Calculated properties

a-SiO2, 1.4 free OH per square nanometre, ligand transfer O* + CCl4 → O-CCl3* + Cl*, which hands Cl to a top Si atom (originally bonded to 4 O), 1.45 nm² cell by rev-vdW-DF2//r2SCAN+rVV10 (remark: not checked against measurements; one patch of a glass that a learned potential made; the saddle may be that of another motion; the site is in a strained three-membered ring; the surface is metastable, as it has a lower form) => activation barrier (from the adsorbed state) 2.18 eV, transition-state energy (relative to the separated reactants) 1.70 eV, reverse barrier 3.09 eV, overall barrier (largest rise from any state to a later one) 2.18 eV
Si(111) with one F on each top Si atom, etch step (*Si)2SiF2 + HF(g) → (*Si)SiF3 + *SiH (HF breaking the Si-Si back bond; once the site has reacted with 1 F2), 1.15 nm² cell by HSE06-D3(BJ)//r2SCAN+rVV10 with a ωB97M-V cluster correction (remark: r2SCAN+rVV10 missed its lab check on barriers; an adsorbed atom starts beneath the surface) => activation barrier (from the adsorbed state) 1.44 eV, transition-state energy (relative to the separated reactants) 1.28 eV, overall barrier (largest rise from any state to a later one) 1.44 eV